Simulation summary

DFT (PBEsol) run on InCuAg2 (No. 156), (0001) in-plane biaxial strain of -0.75% finished: strain normal to the (0001) plane = 0.796 %
r2SCAN meta-GGA run on ZrTa3Nb4N8 (P3m1), -1% biaxial strain in the (0001) plane finished: strain normal to the (0001) plane = 0.509 %
PBE+D3(BJ) run on Mo2W2S5Se3 (No. 156), (0001) in-plane biaxial strain of -3% finished: strain normal to the (0001) plane = 1.090 %
rev-vdW-DF2 run on PbSi4C4Sn (No. 156), (0001) in-plane biaxial strain of +2.4% finished: strain normal to the (0001) plane = -0.333 %
DFT (PBE) run on ZnGePAs (R3m), +1% biaxial strain in the (0001) plane finished: strain normal to the (0001) plane = -0.519 %
PBE+D3(BJ) run on Al2Ga5InSe8 (No. 156), (0001) in-plane biaxial strain of +1.5% finished: strain normal to the (0001) plane = -0.930 %
PBE+D3(BJ) run on In2SbI (No. 186), (0001) in-plane biaxial strain of +1% finished: strain normal to the (0001) plane = -0.715 %
DFT (PBEsol) run on AlGa3In2As6 (No. 156), (0001) in-plane biaxial strain of -0.5% finished: strain normal to the (0001) plane = 0.248 %